DFT results

When trigonal BaMg₂P₂(101̄1) covered by cubic BaZrO₃(100) is calculated with r2SCAN+rVV10 with HSE06 band edges, the valence offset (film less substrate) is -3.00 eV and the conduction offset (film less substrate) is -0.08 eV. When C49-TiSi2 on Si(111) is calculated with DFT-r2SCAN, the interface energy is 1.38 J/m². When a film of TiPt₈ on diamond(110) is calculated with DFT-r2SCAN, the interface energy is 3.79 J/m². When a film of Ti₅Si₃ on Si(110), with segregated Ba is calculated with DFT-r2SCAN, the interface energy is 0.75 J/m². When a-HfO₂ covered by crystalline Ru, interfacial oxygen 2 nm⁻² is calculated with DFT-r2SCAN (remark: a learned potential made the glass), the work function of the parted electrode is 5.471 eV and the unrelaxed work of separation is 1.699 J/m². We ran r2SCAN with hybrid band edges on a-Al₀.₈La₀.₂O₁.₀₉N₀.₂₇ in contact with 4H-SiC (remark: a learned potential made the glass; this method failed a lab check: barrier for electrons) and found that its electron barrier is 0.865 eV. We ran r2SCAN+rVV10 on a film of cubic ScAl₃(100) on cubic Cr(100) and found that its work of separation is 4.07 J/m², its shortest distance across is 2.62 Å and its contact potential is 0.64 eV. We ran r2SCAN+rVV10 on single-layer PtSe₂ contacted by Ni(111) and found that its unrelaxed work of separation is 1.661 J/m², its spacing is 2.126 Å, its work function of the contact is 4.975 eV and its change of vacuum level on adding the sheet is 0.060 eV. We ran DFT-r2SCAN on a film of ScCu₂Ga on α-Ga₂O₃(0001) and found that its interface energy is -1.74 J/m². When Ag(001) on top of LiYF₄(112) is calculated with r2SCAN+rVV10, the spacing is 2.28 Å. We ran HSE06 + SOC on Al0.8125Ga0.1875P/GaAs0.375P0.625 on GaP(001) and found that its electron barrier from the first layer into the second is 0.479 eV, its hole barrier from the first layer into the second is -0.798 eV, its theoretical first layer's gap is 2.208 eV and its theoretical second layer's gap is 1.890 eV. When crystalline Re3Ru on amorphous HfO2 is calculated with DFT-r2SCAN (remark: a learned potential made the glass; this method failed its lab check), the effective work function is 4.260 eV. When crystalline Nb on amorphous ZrO2 with 4.5 O/nm² between them is calculated with r2SCAN with HSE06 band edges (remark: a learned potential made the glass; doubtful), the hole barrier is 3.956 eV. When Ti4P3 on AlGaN2(10-10) is calculated with DFT-r2SCAN, the interface energy is 1.17 J/m². We ran r2SCAN with HSE06 band edges on a film of NbRh₃ on 4H-SiC(0001̄) (remark: this method failed its lab check) and found that its electron barrier is 1.08 eV and its hole barrier is 2.05 eV. We ran r2SCAN+rVV10 on a film of orthorhombic HfTe₅(010) on hexagonal YSF(0001) and found that its shortest distance across is 2.88 Å and its interface dipole is -1.06 eV. When Ti(0001) on top of Hf-ended SrHfO₃(010) is calculated with r2SCAN+rVV10 (remark: this method failed a lab check: a work of adhesion's change between two substrates), the work of separation is 2.30 J/m², the work of adhesion (at most twice the metal's surface energy) is 2.30 J/m² and the contact angle is 92 degrees. We ran r2SCAN+rVV10 on P-4m2 InGaAs2(100) [zincblende (110)] on I-42m Cu2HgSiTe4(001) and found that its work of separation is 0.50 J/m², its shortest distance across is 2.32 Å and its interface dipole is 0.00 eV. We ran r2SCAN+rVV10 with HSE06 band edges on cubic La₂O₃(110) covered by tetragonal TaTe₄(110) (remark: this method failed a lab check: a barrier's change between two metals on one substrate) and found that its electron barrier is 3.34 eV and its hole barrier is 1.57 eV. We ran r2SCAN+rVV10 with HSE06 band edges on cubic ZnSe(111)A covered by rhombohedral TlErS₂(0001) (remark: 4f levels left out) and found that its valence offset (film less substrate) is 1.20 eV and its conduction offset (film less substrate) is 0.67 eV. We ran r2SCAN with HSE06 band edges on a film of LaPt₅ on ZnO(101̄0) (remark: this method failed its lab check) and found that its electron barrier is 0.00 eV and its hole barrier is 2.50 eV. We ran DFT-r2SCAN on As_Ge substitutional impurity at the TiGe₂(010)∥Ge(001) interface (1.24×10¹⁴ atoms/cm²) (remark: the Fermi level reaches a band edge; an idealized interface; this method failed its lab check) and found that its electron barrier is 0.32 eV and its hole barrier is 0.03 eV. When a film of IrGa on InGaAs₂(110) is calculated with r2SCAN with HSE06 band edges (remark: this method failed its lab check), the electron barrier is -0.24 eV and the hole barrier is 0.76 eV. When Ni2Si on SiGe(110) is calculated with r2SCAN with HSE06 band edges, the electron barrier is 0.46 eV and the hole barrier is 0.58 eV.